DFT results

Within PET-OMat-S (machine-learned potential), Co2FeB in #62 ((010) biaxial strain, ε = -1.2%) is found to have a volume per atom of 9.4 Å³/atom.